Relaxed structures from a DFT study of an O vacancy near the interface of amorphous Y2O3 on amorphous SiO2

They can include metastable forms and reference structures, such as a clean host or a free molecule. Learned potentials proposed many of the starting structures, and made any amorphous part.

A periodic cell (O129Si35Y40, charge +1, net moment 1 μB), relaxed in r2SCAN:
204
Lattice="11 0 0 0 11 0 0 0 24.2653" pbc="T T T"
Si 1.23 5.902 0.154
Y 9.074 6.688 0.398
O 10.382 2.282 0.523
O 10.783 5.253 0.5
Y 7.294 9.63 0.463
Si 4.253 0.858 0.624
O 1.237 7.441 0.702
O 6.949 7.536 0.673
O 8.716 0.252 1.02
O 2.403 5.21 1.04
O 5.63 0.203 1.103
Y 5.109 6.658 1.146
O 5.505 4.549 1.215
O 9.152 8.568 1.44
O 3.256 1.554 1.734
O 7.923 3.052 1.681
O 3.815 8.368 1.687
O 0.77 0.077 1.891
Y 3.726 3.724 2.07
Y 10.045 3.94 2.238
O 8.624 5.801 2.311
Y 7.125 1.078 2.636
O 6.88 9.643 2.642
Y 2.073 7.065 2.808
Y 10.128 9.98 2.769
O 5.521 2.658 3.102
Y 7.641 7.692 3.117
Y 6.904 4.405 3.203
O 5.872 6.428 3.287
Y 1.837 1.072 3.463
O 0.443 2.843 3.558
Y 4.789 9.442 3.593
O 3.306 5.178 3.664
O 0.737 8.625 3.743
O 0.504 5.747 3.792
O 8.857 0.507 3.961
O 8.751 3.793 4.376
O 9.027 8.739 4.448
O 3.305 10.766 4.444
O 6.032 0.346 4.473
O 3.378 7.928 4.458
O 2.903 2.532 4.905
Y 1.656 4.353 5.033
Y 10.434 7.203 4.979
Y 9.945 2.048 5.104
Y 5.03 2.15 5.165
Y 4.573 6.206 5.181
O 0.625 0.344 5.316
O 6.281 8.355 5.255
O 5.97 4.274 5.415
Y 1.98 9.354 5.425
Y 7.57 10.211 5.36
O 9.168 6.207 6.422
Y 7.917 4.424 6.541
O 2.894 5.525 6.528
O 0.465 3.018 6.559
O 8.348 2.154 6.678
O 0.599 7.98 6.689
Y 2.069 1.436 6.767
O 4.275 1.476 7.192
O 4.142 8.219 7.416
O 6.583 10.468 7.42
Y 6.382 8 7.489
O 2.103 10.372 7.549
O 6.663 5.873 7.998
Y 2.303 7.066 7.994
Y 10.937 9.881 8.143
O 8.842 8.832 8.333
Y 7.625 1.145 8.403
Y 9.917 6.681 8.401
Y 4.307 10.312 8.372
Y 10.881 3.231 8.64
O 9.052 4.477 8.662
O 0.808 5.348 8.74
Y 4.289 2.897 8.823
O 9.971 1.004 8.984
O 2.098 2.195 8.988
O 6.505 2.89 9.303
O 0.493 8.211 9.261
O 5.844 8.807 9.537
O 4.612 1.084 9.934
Y 7.227 4.926 9.877
O 2.733 7.017 10.301
Y 7.811 9.066 10.334
O 8.6 6.863 10.357
O 3.106 9.788 10.364
O 7.725 0.246 10.508
O 3.627 4.164 10.612
Y 1.627 5.189 10.701
Y 2.609 0.851 10.888
O 0.116 3.409 10.949
Y 9.798 0.818 11.145
O 5.494 6.039 11.065
Y 4.555 8.091 11.156
Y 1.313 8.573 11.187
Y 6.142 1.597 11.514
O 10.985 6.505 11.516
O 9.917 9.552 11.571
Si 4.67 4.798 11.72
Si 9.399 6.424 11.713
O 8.285 2.35 12.036
O 8.737 4.949 11.958
O 5.74 3.667 12.07
O 0.838 1.427 12.353
O 6.417 9.091 12.366
Si 0.472 2.986 12.486
O 4.129 0.997 12.598
O 3.071 8.445 12.832
Si 8.712 3.613 12.931
O 3.694 5.448 12.924
O 8.946 7.465 12.897
O 1.646 4.036 12.952
Si 9.614 8.944 13.053
O 10.215 3.29 13.454
O 0.08 8.748 13.729
Si 6.918 9.767 13.749
O 8.564 9.97 13.733
O 6.25 0.298 13.841
Si 2.383 5.204 13.85
O 1.34 6.455 13.984
Si 4.596 0.524 14.054
O 7.808 3.986 14.188
Si 3.481 8.643 14.37
O 4.1 10.102 14.59
Si 0.866 7.786 14.813
O 4.524 7.513 14.903
O 6.871 6.299 15.149
O 6.667 8.921 15.108
O 4.142 1.581 15.184
O 2.166 8.565 15.316
O 2.685 4.78 15.361
Si 7.347 4.801 15.496
Si 5.974 7.548 15.636
O 0.086 4.257 15.955
O 6.091 4.003 16.105
O 10.933 7.552 16.093
Si 1.638 4.161 16.438
O 1.97 2.595 16.461
O 8.591 4.833 16.543
Si 3.353 1.785 16.588
O 9.375 2.317 16.82
Si 9.832 3.863 16.915
O 2.874 0.419 17.288
O 6.865 1.722 17.286
O 5.836 7.5 17.265
Si 5.906 3.051 17.385
O 4.352 2.667 17.496
Si 10.559 7.907 17.633
O 9.058 8.495 17.632
Si 8.387 1.576 17.875
O 1.733 4.954 17.851
O 4.164 9.33 17.956
O 8.943 0.084 18.091
O 6.78 9.753 18.088
Si 5.585 8.696 18.342
O 10.354 4.05 18.448
O 0.515 8.96 18.409
O 10.647 6.559 18.478
Si 8.328 9.655 18.486
Si 3.444 10.638 18.569
O 6.357 3.873 18.706
Si 0.428 5.196 18.817
O 4.499 0.633 19.279
O 8.376 2.304 19.326
O 2.378 10.163 19.681
Si 7.18 3.204 19.936
O 5.607 8.437 19.946
Si 1.093 9.216 19.91
O 8.464 9.29 20.071
O 0.873 5.235 20.353
Si 5.005 1.124 20.729
O 6.154 2.256 20.738
O 1.4 7.819 20.693
O 0.035 10.048 20.822
O 7.767 4.355 20.881
O 3.293 6.006 21.023
Si 1.719 6.307 21.225
O 8.39 6.898 21.297
Si 5.452 9.198 21.402
O 5.657 10.814 21.384
O 3.76 1.779 21.522
Si 8.283 8.502 21.453
O 5.886 6.083 21.591
Si 7.436 5.658 21.771
Si 4.401 5.778 22.183
O 4.144 8.826 22.156
O 6.883 8.85 22.223
Si 10.673 10.03 22.406
O 4.468 4.166 22.53
O 9.412 8.951 22.566
Si 3.677 2.763 22.81
O 1.336 6.104 22.777
O 10.181 0.464 23.015
O 7.986 1.851 23.332
O 7.771 5.289 23.305
O 0.981 9.77 23.264
O 2.25 2.758 23.466
O 4.06 6.613 23.499
O 4.761 2.15 23.945
Y 2.845 8.715 23.892
Y 6.79 3.426 24.084
O 3.277 10.895 24.079
Y 1.202 0.952 24.249
Si 9.241 1.332 24.153

A periodic cell (O129Si35Y40), relaxed in r2SCAN:
204
Lattice="11 0 0 0 11 0 0 0 24.2653" pbc="T T T"
Si 1.241 5.886 0.164
Y 9.075 6.693 0.439
O 10.424 2.282 0.547
O 10.784 5.258 0.507
Y 7.311 9.638 0.454
Si 4.291 0.883 0.585
O 6.962 7.533 0.645
O 1.263 7.426 0.706
O 5.706 0.281 1.008
O 8.733 0.265 1.008
O 2.4 5.172 1.051
O 5.518 4.56 1.232
Y 5.132 6.672 1.173
O 9.151 8.588 1.454
O 3.302 1.557 1.715
O 7.953 3.073 1.691
O 3.819 8.367 1.714
O 0.82 0.048 1.881
Y 3.753 3.722 2.118
Y 10.097 3.967 2.287
O 8.652 5.846 2.37
Y 7.136 1.073 2.634
O 6.822 9.646 2.591
Y 2.094 7.049 2.821
Y 10.159 9.988 2.783
O 5.561 2.66 3.11
Y 6.94 4.423 3.216
Y 7.634 7.744 3.154
O 5.887 6.441 3.307
Y 1.88 1.054 3.457
O 0.475 2.816 3.559
O 3.323 5.191 3.68
O 0.723 8.584 3.722
Y 4.801 9.426 3.687
O 0.508 5.684 3.753
O 8.872 0.514 3.933
O 8.808 3.813 4.382
O 6.058 0.338 4.483
O 3.366 7.903 4.492
O 9.041 8.777 4.456
O 3.295 10.737 4.502
O 2.958 2.536 4.857
Y 10.407 7.144 4.924
Y 1.686 4.334 5.046
Y 9.964 2.027 5.104
O 0.639 0.343 5.25
Y 5.091 2.163 5.189
Y 4.59 6.195 5.223
O 6.318 8.403 5.241
O 6.007 4.284 5.389
Y 1.917 9.315 5.445
Y 7.625 10.271 5.423
O 9.084 6.266 6.393
O 0.48 2.99 6.548
Y 7.937 4.419 6.531
O 8.241 2.062 6.578
O 2.981 5.406 6.561
O 0.679 7.734 6.599
Y 2.108 1.407 6.729
O 4.294 1.481 7.177
O 4.183 8.169 7.377
Y 6.426 7.984 7.479
O 2.092 10.352 7.527
O 6.584 10.45 7.455
O 6.638 5.84 7.96
Y 2.339 6.998 7.98
Y 9.966 6.725 8.347
Y 10.979 10.025 8.334
Y 7.619 1.156 8.421
O 8.866 8.838 8.369
Y 4.327 10.263 8.385
O 9.061 4.452 8.592
Y 10.922 3.227 8.652
Y 4.274 2.876 8.838
O 0.833 5.316 8.751
O 2.095 2.155 8.944
O 9.916 1.066 8.963
O 0.534 8.158 9.191
O 6.497 2.891 9.336
O 5.853 8.734 9.528
Y 7.242 4.931 9.831
O 4.61 1.054 9.916
O 8.617 6.838 10.329
O 2.765 6.991 10.272
Y 7.811 9.046 10.334
O 3.177 9.736 10.336
O 7.725 0.218 10.509
O 3.617 4.132 10.629
Y 1.636 5.208 10.725
Y 2.551 0.793 10.848
O 0.151 3.409 10.947
Y 9.851 0.741 11.144
O 5.517 5.969 11.076
Y 1.296 8.599 11.124
Y 4.548 8.047 11.152
Y 6.129 1.562 11.515
O 10.978 6.495 11.525
O 9.851 9.479 11.594
Si 4.668 4.748 11.739
Si 9.392 6.392 11.694
O 8.728 4.909 11.911
O 8.279 2.31 12.059
O 5.679 3.593 12.16
O 0.831 1.424 12.379
O 6.395 9.058 12.385
Si 0.476 2.982 12.487
O 4.101 0.932 12.581
O 3.056 8.427 12.83
Si 8.707 3.593 12.912
O 3.688 5.451 12.922
O 8.915 7.391 12.909
O 1.652 4.023 12.971
Si 9.568 8.876 13.073
O 10.215 3.31 13.444
O 0.028 8.709 13.765
Si 6.889 9.739 13.764
O 8.535 9.907 13.776
O 6.227 0.273 13.853
Si 2.387 5.193 13.856
Si 4.567 0.492 14.041
O 1.334 6.432 14.007
O 7.823 4.006 14.178
Si 3.457 8.626 14.367
O 4.084 10.078 14.611
Si 0.849 7.763 14.821
O 4.486 7.488 14.926
O 6.621 8.909 15.133
O 4.107 1.56 15.166
O 6.848 6.29 15.166
O 2.141 8.56 15.315
O 2.696 4.765 15.369
Si 7.347 4.796 15.487
Si 5.939 7.532 15.65
O 0.085 4.258 15.958
O 6.099 3.979 16.092
O 10.944 7.511 16.123
Si 1.637 4.161 16.439
O 1.958 2.592 16.48
O 8.584 4.829 16.547
Si 3.338 1.774 16.576
O 9.379 2.318 16.83
Si 9.831 3.866 16.917
O 2.86 0.414 17.293
O 6.867 1.711 17.294
O 5.819 7.482 17.284
Si 5.903 3.037 17.375
O 4.351 2.651 17.476
Si 10.565 7.902 17.647
O 9.069 8.5 17.632
O 1.729 4.965 17.848
Si 8.389 1.581 17.885
O 4.168 9.333 17.954
O 8.942 0.089 18.11
O 6.785 9.741 18.091
Si 5.583 8.691 18.348
O 0.52 8.963 18.416
O 10.355 4.058 18.45
O 10.642 6.567 18.518
Si 8.333 9.652 18.49
Si 3.445 10.637 18.568
O 6.339 3.866 18.699
Si 0.432 5.2 18.825
O 4.504 0.635 19.27
O 8.375 2.323 19.328
O 2.391 10.154 19.689
Si 7.169 3.216 19.934
Si 1.094 9.221 19.919
O 5.602 8.445 19.954
O 8.475 9.283 20.072
O 0.898 5.23 20.355
Si 4.997 1.133 20.722
O 6.158 2.254 20.736
O 1.374 7.823 20.708
O 0.043 10.068 20.824
O 7.742 4.379 20.871
O 3.302 6.066 21.03
Si 1.72 6.314 21.236
O 8.395 6.906 21.32
Si 5.452 9.204 21.412
O 5.633 10.822 21.389
O 3.748 1.804 21.49
Si 8.293 8.51 21.463
O 5.89 6.117 21.63
Si 7.436 5.668 21.794
Si 4.396 5.812 22.2
O 4.157 8.812 22.178
O 6.893 8.876 22.22
Si 10.691 10.042 22.412
O 4.438 4.194 22.494
O 9.423 8.971 22.568
Si 3.662 2.79 22.78
O 1.341 6.082 22.783
O 10.211 0.478 23.02
O 8.044 1.898 23.321
O 7.786 5.277 23.317
O 1.001 9.767 23.261
O 2.232 2.761 23.427
O 4.05 6.616 23.533
O 4.756 2.187 23.902
Y 2.861 8.719 23.927
Y 6.808 3.421 24.112
O 3.313 10.903 24.061
Si 9.275 1.353 24.162
Y 1.228 0.955 24.254

A periodic cell (O129Si35Y40, charge -1, net moment 1 μB), relaxed in r2SCAN:
204
Lattice="11 0 0 0 11 0 0 0 24.2653" pbc="T T T"
Si 1.251 5.867 0.178
Y 9.074 6.665 0.428
Y 7.32 9.625 0.447
O 10.437 2.273 0.543
O 10.792 5.246 0.515
Si 4.306 0.886 0.562
O 6.965 7.516 0.609
O 1.284 7.411 0.71
O 5.726 0.302 0.998
O 8.748 0.251 0.983
O 2.412 5.141 1.047
O 5.507 4.535 1.23
Y 5.141 6.656 1.172
O 9.164 8.569 1.427
O 3.304 1.582 1.665
O 7.951 3.045 1.677
O 3.839 8.358 1.695
O 0.849 0.05 1.871
Y 3.76 3.723 2.179
Y 10.084 3.941 2.313
O 8.632 5.817 2.339
Y 7.165 1.052 2.649
O 6.831 9.622 2.561
Y 2.116 7.071 2.832
Y 10.188 9.977 2.758
O 5.573 2.635 3.116
Y 7.651 7.718 3.14
Y 6.939 4.404 3.216
O 5.893 6.432 3.293
Y 1.9 1.083 3.453
O 0.475 2.823 3.579
O 3.317 5.232 3.684
O 0.769 8.62 3.72
Y 4.866 9.436 3.715
O 0.513 5.721 3.767
O 8.918 0.494 3.907
O 8.803 3.776 4.339
O 9.069 8.745 4.402
O 6.144 0.324 4.506
O 3.401 7.938 4.481
O 3.377 10.788 4.475
O 2.992 2.579 4.823
Y 1.67 4.344 5.038
Y 10.462 7.197 4.965
O 0.736 0.379 5.215
Y 9.938 1.983 5.169
Y 5.127 2.128 5.2
Y 4.594 6.217 5.234
O 6.358 8.352 5.254
O 5.988 4.306 5.371
Y 1.98 9.378 5.435
Y 7.732 10.22 5.46
O 9.162 6.245 6.395
Y 7.91 4.465 6.532
O 2.928 5.475 6.537
O 8.169 2.254 6.604
O 0.472 3.008 6.556
O 0.686 7.904 6.616
Y 2.111 1.456 6.741
O 4.283 1.522 7.177
O 4.144 8.208 7.37
O 6.514 10.453 7.441
Y 6.435 8.011 7.511
O 2.078 10.41 7.532
O 6.627 5.84 7.981
Y 2.299 7.05 7.972
Y 10.921 10.025 8.192
Y 7.707 1.097 8.347
Y 9.893 6.709 8.402
O 8.671 8.691 8.371
Y 4.325 10.284 8.38
O 9.048 4.492 8.638
Y 10.906 3.25 8.663
O 0.818 5.347 8.75
Y 4.29 2.88 8.856
O 9.942 1.13 9.003
O 2.094 2.208 8.956
O 0.434 8.188 9.186
O 6.512 2.85 9.386
O 5.807 8.757 9.551
O 4.582 1.055 9.915
Y 7.227 4.91 9.86
O 2.73 7.022 10.253
O 3.141 9.748 10.339
O 8.574 6.825 10.4
Y 7.766 9.022 10.37
O 7.739 0.199 10.486
O 3.616 4.158 10.639
Y 1.627 5.23 10.715
Y 2.527 0.805 10.841
O 0.144 3.446 10.959
Y 9.869 0.713 11.134
O 5.502 5.999 11.087
Y 4.497 8.067 11.149
Y 1.239 8.64 11.091
Y 6.153 1.575 11.45
O 10.957 6.486 11.545
O 9.826 9.444 11.618
Si 4.672 4.766 11.745
Si 9.375 6.375 11.742
O 8.712 4.89 11.952
O 8.288 2.278 12.095
O 5.702 3.616 12.141
O 0.83 1.447 12.381
O 6.377 9.056 12.413
Si 0.471 3.001 12.489
O 4.122 0.941 12.569
O 3.025 8.429 12.841
Si 8.706 3.567 12.938
O 3.7 5.454 12.947
O 1.654 4.034 12.981
O 8.919 7.362 12.977
Si 9.556 8.859 13.103
O 10.221 3.318 13.467
O 0.017 8.72 13.801
Si 6.88 9.739 13.785
O 8.526 9.893 13.805
O 6.231 0.272 13.888
Si 2.389 5.199 13.861
Si 4.573 0.499 14.029
O 1.337 6.436 14.021
O 7.821 3.97 14.21
Si 3.445 8.636 14.368
O 4.074 10.088 14.606
Si 0.852 7.766 14.83
O 4.473 7.494 14.931
O 4.096 1.563 15.16
O 6.833 6.277 15.162
O 6.613 8.902 15.154
O 2.139 8.568 15.334
O 2.689 4.766 15.38
Si 7.335 4.787 15.495
Si 5.928 7.522 15.648
O 0.074 4.263 15.97
O 6.081 3.981 16.104
O 10.958 7.488 16.137
Si 1.629 4.161 16.443
O 1.946 2.59 16.483
Si 3.327 1.769 16.567
O 8.567 4.828 16.566
O 9.374 2.317 16.828
Si 9.82 3.868 16.924
O 2.853 0.409 17.29
O 6.861 1.706 17.29
O 5.814 7.459 17.285
Si 5.89 3.027 17.378
O 4.338 2.64 17.477
O 9.077 8.495 17.623
Si 10.572 7.891 17.652
Si 8.383 1.575 17.876
O 1.721 4.957 17.858
O 4.17 9.322 17.929
O 8.935 0.082 18.102
O 6.786 9.723 18.081
Si 5.581 8.677 18.338
O 0.527 8.954 18.418
O 10.345 4.054 18.458
O 10.636 6.563 18.534
Si 8.333 9.641 18.481
Si 3.452 10.624 18.553
O 6.324 3.85 18.704
Si 0.425 5.194 18.835
O 4.527 0.611 19.247
O 8.375 2.318 19.318
O 2.407 10.137 19.681
Si 7.169 3.206 19.932
O 5.594 8.438 19.943
Si 1.105 9.212 19.919
O 8.479 9.266 20.06
O 0.893 5.221 20.364
Si 5 1.119 20.704
O 6.172 2.229 20.732
O 1.372 7.812 20.707
O 0.058 10.067 20.817
O 7.744 4.379 20.852
O 3.3 6.061 21.023
Si 1.72 6.305 21.245
O 8.4 6.896 21.331
O 3.743 1.807 21.436
Si 5.447 9.191 21.406
O 5.62 10.809 21.386
Si 8.298 8.503 21.459
O 5.891 6.114 21.614
Si 7.433 5.655 21.793
Si 4.399 5.803 22.191
O 4.153 8.791 22.166
O 6.894 8.87 22.204
Si 10.703 10.041 22.408
O 4.441 4.184 22.462
O 9.429 8.975 22.552
Si 3.663 2.779 22.742
O 1.344 6.072 22.789
O 10.231 0.48 23.005
O 8.069 1.903 23.297
O 7.776 5.247 23.308
O 1.009 9.754 23.257
O 2.227 2.747 23.368
O 4.056 6.6 23.526
O 4.767 2.16 23.838
Y 2.873 8.707 23.937
O 3.333 10.888 24.05
Y 6.803 3.389 24.122
Si 9.289 1.351 24.15
Y 1.248 0.956 24.252

A periodic cell (O129Si35Y40, charge +2), relaxed in r2SCAN:
204
Lattice="11 0 0 0 11 0 0 0 24.2653" pbc="T T T"
Si 1.231 5.889 0.142
Y 9.093 6.674 0.384
O 10.364 2.26 0.512
O 10.79 5.222 0.485
Y 7.288 9.607 0.481
Si 4.235 0.819 0.661
O 1.216 7.426 0.695
O 6.947 7.521 0.709
O 2.41 5.216 1.036
O 8.711 0.226 1.056
Y 5.1 6.626 1.135
O 5.577 0.122 1.189
O 5.508 4.522 1.208
O 9.152 8.545 1.441
O 7.922 3.026 1.695
O 3.808 8.343 1.671
O 3.232 1.529 1.756
O 0.734 0.07 1.897
Y 3.714 3.705 2.036
Y 10.036 3.906 2.195
O 8.635 5.757 2.299
Y 7.12 1.064 2.651
O 6.914 9.62 2.701
Y 2.064 7.053 2.795
Y 10.104 9.963 2.781
O 5.505 2.639 3.092
Y 7.646 7.636 3.093
Y 6.893 4.368 3.213
O 5.876 6.387 3.281
Y 1.797 1.068 3.464
Y 4.758 9.45 3.517
O 0.411 2.839 3.564
O 3.312 5.158 3.65
O 0.507 5.742 3.791
O 0.729 8.616 3.753
O 8.83 0.498 4.024
O 8.682 3.757 4.444
O 3.383 7.929 4.44
O 9.019 8.69 4.442
O 3.29 10.765 4.415
O 6.004 0.331 4.468
O 2.861 2.514 4.913
Y 1.664 4.36 5.029
Y 10.431 7.176 4.981
Y 4.972 2.118 5.131
Y 9.944 2.065 5.122
Y 4.587 6.205 5.157
O 6.245 8.274 5.293
Y 7.519 10.124 5.305
O 0.6 0.331 5.351
Y 1.992 9.351 5.408
O 5.939 4.221 5.46
O 9.154 6.202 6.445
O 2.896 5.557 6.524
O 0.493 3.047 6.553
Y 7.891 4.442 6.586
O 0.572 8 6.692
Y 2.036 1.449 6.783
O 8.671 2.301 6.967
O 4.251 1.463 7.189
O 6.571 10.521 7.373
Y 6.349 8.005 7.515
O 4.108 8.267 7.467
O 2.079 10.378 7.549
O 6.617 5.889 8.041
Y 2.28 7.084 7.974
Y 10.881 9.848 8.02
O 8.775 8.844 8.317
Y 4.269 10.367 8.339
Y 7.624 1.125 8.405
Y 9.887 6.686 8.421
Y 10.738 3.2 8.566
O 9.027 4.562 8.742
O 0.763 5.365 8.687
Y 4.302 2.942 8.759
O 2.116 2.243 9.002
O 10.103 0.884 9.101
O 6.514 2.899 9.247
O 0.453 8.313 9.286
O 5.813 8.905 9.556
O 4.624 1.117 9.92
Y 7.197 4.937 9.921
O 2.698 7.016 10.303
Y 7.797 9.089 10.344
O 8.568 6.896 10.373
O 2.872 9.912 10.426
O 7.704 0.281 10.511
O 3.63 4.175 10.582
Y 1.594 5.127 10.611
Y 2.675 0.984 10.91
O 0.045 3.398 10.917
O 5.449 6.109 11.056
Y 9.704 0.906 11.218
Y 4.545 8.12 11.151
Y 1.312 8.485 11.233
Y 6.125 1.649 11.502
O 10.981 6.491 11.468
O 10.069 9.664 11.566
Si 4.646 4.844 11.694
Si 9.398 6.465 11.71
O 8.221 2.433 12.003
O 5.774 3.751 11.99
O 8.734 5.011 12.03
O 0.826 1.414 12.276
Si 0.445 2.979 12.443
O 6.413 9.113 12.351
O 4.155 1.085 12.615
O 8.989 7.575 12.844
O 3.089 8.424 12.824
O 1.609 4.035 12.902
O 3.668 5.439 12.909
Si 8.69 3.647 12.951
Si 9.682 9.035 13.029
O 10.186 3.215 13.426
O 8.583 10.058 13.637
O 0.122 8.788 13.739
Si 6.938 9.796 13.723
O 6.263 0.322 13.825
Si 2.346 5.203 13.817
O 1.313 6.466 13.947
Si 4.616 0.554 14.063
O 7.799 3.966 14.227
Si 3.513 8.642 14.36
O 4.101 10.12 14.539
Si 0.883 7.791 14.819
O 4.588 7.54 14.87
O 6.918 6.313 15.141
O 6.738 8.94 15.081
O 4.17 1.585 15.21
O 2.651 4.774 15.321
O 2.208 8.532 15.315
Si 7.351 4.811 15.528
Si 6.029 7.572 15.621
O 0.074 4.235 15.938
O 6.083 4.041 16.142
O 10.942 7.565 16.088
O 1.978 2.589 16.446
Si 1.628 4.151 16.421
Si 3.362 1.79 16.608
O 8.597 4.833 16.567
O 9.366 2.307 16.814
Si 9.832 3.847 16.92
O 5.865 7.52 17.243
O 2.885 0.418 17.296
O 6.858 1.735 17.289
Si 5.903 3.066 17.411
O 4.348 2.684 17.516
Si 10.562 7.9 17.636
O 9.064 8.493 17.635
O 1.733 4.953 17.826
Si 8.381 1.57 17.876
O 4.173 9.328 17.962
O 8.945 0.08 18.089
O 6.786 9.759 18.101
Si 5.596 8.694 18.343
O 10.372 4.026 18.445
O 0.526 8.941 18.415
O 10.643 6.54 18.46
Si 8.335 9.652 18.495
Si 3.45 10.634 18.579
O 6.359 3.871 18.739
Si 0.435 5.184 18.806
O 4.5 0.633 19.292
O 8.379 2.29 19.329
O 2.382 10.157 19.687
O 5.62 8.409 19.943
Si 1.106 9.199 19.915
Si 7.188 3.184 19.955
O 8.47 9.278 20.079
O 0.881 5.225 20.34
Si 5.017 1.101 20.744
O 1.435 7.802 20.692
O 6.163 2.236 20.76
O 0.038 10.016 20.829
O 7.79 4.316 20.913
O 3.305 5.949 21.024
Si 1.736 6.284 21.216
O 8.397 6.873 21.284
Si 5.464 9.171 21.399
O 5.678 10.785 21.378
Si 8.287 8.475 21.452
O 3.777 1.739 21.561
O 5.896 6.044 21.586
Si 7.45 5.636 21.773
Si 4.416 5.736 22.181
O 4.15 8.811 22.15
O 6.889 8.815 22.231
Si 10.669 9.998 22.41
O 4.498 4.126 22.563
O 9.418 8.909 22.573
Si 3.701 2.725 22.844
O 1.346 6.093 22.77
O 10.16 0.425 23.028
O 7.779 5.287 23.316
O 0.98 9.755 23.269
O 7.947 1.785 23.367
O 2.278 2.738 23.515
O 4.072 6.587 23.486
Y 2.84 8.688 23.867
O 4.778 2.102 23.989
Y 6.795 3.414 24.076
O 3.263 10.866 24.099
Y 1.194 0.926 24.249
Si 9.226 1.29 24.164
